DFT results

Compound & Space group & System & Functional & Remark & Result \\
\hline
delafossite CuAlO$_2$ & R-3m & manganese substitutional on copper & DD-RSH-CAM & - & E(0/+1) - E$_{VBM}$ 2.77 eV; E$_{CBM}$ - E(0/+1) 1.56 eV \\
Ag$_2$GeO$_3$ & P2$_1$2$_1$2$_1$ & vanadium substitutional on germanium & r2SCAN with HSE06 band edges & - & E(0/+1) - E$_{VBM}$ 1.23 eV; E$_{CBM}$ - E(0/+1) 0.08 eV \\
K3AlAs2 & P-1 & V on Al's site, site 2i at 0.17 0.11 0.51 & hybrid DFT (HSE06) & - & E(+1/+2) - E$_{VBM}$ 0.06 eV; E$_{CBM}$ - E(+1/+2) 1.10 eV; E(0/+1) - E$_{VBM}$ 0.63 eV; E$_{CBM}$ - E(0/+1) 0.53 eV \\
MgSiP$_2$ & Pna2$_1$ & interstitial silicon & r2SCAN with HSE06 band edges & - & E(+1/+2) - E$_{VBM}$ 1.40 eV; E$_{CBM}$ - E(+1/+2) 1.15 eV; E(-2/-1) - E$_{VBM}$ 2.23 eV; E$_{CBM}$ - E(-2/-1) 0.32 eV \\
Y4Hf3O12 & P-1 & Zr on Y's site, site 2i at 0.11 0.13 0.4 & hybrid DFT (HSE06) & - & E(0/+1) - E$_{VBM}$ 5.28 eV; E$_{CBM}$ - E(0/+1) 0.83 eV \\
defect chalcopyrite CdAl$_2$Te$_4$ & - & nitrogen substitutional on tellurium & hybrid DFT (HSE06) & further charges may be stable & E(-1/0) - E$_{VBM}$ 0.32 eV; E$_{CBM}$ - E(-1/0) 2.25 eV \\
LuNbO$_4$ & P2/c & hydrogen in an interstitial position & hybrid DFT (HSE06) & - & E(0/+1) - E$_{VBM}$ 3.93 eV; E$_{CBM}$ - E(0/+1) 1.04 eV; E(-1/0) - E$_{VBM}$ 4.07 eV; E$_{CBM}$ - E(-1/0) 0.90 eV \\
ZnGa3ON3 & P1 & C on N's site, site 1a at 0.49 0.5 0.19 & hybrid DFT (HSE06) & - & E(-1/0) - E$_{VBM}$ 0.78 eV; E$_{CBM}$ - E(-1/0) 1.83 eV \\